r2SCAN+rVV10 run on PbBi₂Se₄ (R-3m) finished: EFG tensor eigenvalue V_zz for Pb = -1.35 ×10²¹ V/m², asymmetry parameter of the electric field gradient at Pb = 0.00, EFG tensor eigenvalue V_zz for Bi = 0.81 ×10²¹ V/m², asymmetry parameter of the electric field gradient at Bi = 0.00, Bi quadrupolar coupling magnitude = 8.26 MHz, highest nuclear quadrupole resonance frequency of bismuth = 1.38 MHz
r2SCAN meta-GGA run on Sc₄HfZr₃N₈ (R-3m) finished: plasma frequency = 6.22 eV, square root of the mean-square Fermi velocity = 8.56 ×10⁵ m/s, electrical resistivity times electron MFP = 11.3 ×10⁻¹⁶ Ω m², lowest plasma frequency ω_p = 5.99 eV, largest principal plasma frequency = 6.34 eV, ρ_0λ along the best axis = 11.0 ×10⁻¹⁶ Ω m²
r2SCAN meta-GGA run on Ti3FeAs2 (P-4m2) finished: As 4p PDOS per atom integrated over occupied states = 3.9, barycentre of the filled part of the As 4p band referenced to the Fermi energy = -4.58 eV
r2SCAN meta-GGA run on Sr₁₂Pd₅In (Immm) finished: ρ × λ (worst axis) = 41.4 ×10⁻¹⁶ Ω m², current spin polarisation P = -1 %
r2SCAN+rVV10 run on NaLiCdTe₂ (P3m1) finished: electron DOS effective mass = 0.15 m_e, conduction-band effective DOS at room temperature = 1.5e+18 per cm³, splitting between the lowest and second-lowest conduction bands = 2.32 eV, hole effective mass m_p* = 1.2 m_e, m_dh* = 2.0 m_e, 300 K effective density of valence-band states N_V = 7.1e+19 per cm³
HSE06 hybrid DFT run on CsCoRuP2 (I-4m2) finished: calculated bandgap energy = 0.00 eV
r2SCAN+U run on CrSi₄O₁₀ (P-1) finished: average Bader charge of Cr = 2.12 e, average Bader charge of Si = 3.35 e, average Bader charge of O = -1.55 e
r2SCAN meta-GGA run on ordered CeSn₀.₇₅Si₀.₂₅ (Pm), 119Sn Mössbauer spectroscopy finished: average Mössbauer isomer shift (IS) referenced to CaSnO₃ or SnO₂ = 1.94 mm/s
r2SCAN shifted to the HSE06 gap run on Zn3(BO3)2 (P-1) finished: long-wavelength refractive index = 1.68, electronic part of the relative permittivity (ε_el) = 2.82, n(589 nm) = 1.70, long-wavelength refractive-index anisotropy = 0.076, birefringence at 589 nm = 0.079, ν_d = 58; vs observed: Zn3(BO3)2 (phase not stated): refractive index = 1.72 (at 589 nm, greatest principal value)
r2SCAN meta-GGA run on BaCu₄SbAs₂ (P4/mmm) finished: PDOS(E_F) of barium 5d orbitals per eV per atom of Ba = 0.19, PDOS(E_F) of copper 3d orbitals per eV per atom of Cu = 0.17, PDOS(E_F) of antimony 5s orbitals per eV per atom of Sb = 0.014, PDOS(E_F) of antimony 5p orbitals per eV per atom of Sb = 0.70, PDOS(E_F) of arsenic 4s orbitals per eV per atom of As = 0.017, PDOS(E_F) of arsenic 4p orbitals per eV per atom of As = 0.46
r2SCAN meta-GGA run on NaNbSeS (P63mc) finished: E(VB) − E(VB−1) = 0.54 eV
r2SCAN meta-GGA run on Sr₃YIr₈ (R3m) finished: plasma frequency = 3.07 eV, square root of the mean-square Fermi velocity = 3.18 ×10⁵ m/s, electrical resistivity times electron MFP = 19.2 ×10⁻¹⁶ Ω m², lowest plasma frequency ω_p = 2.73 eV, largest principal plasma frequency = 3.22 eV, ρ_0λ along the best axis = 17.9 ×10⁻¹⁶ Ω m²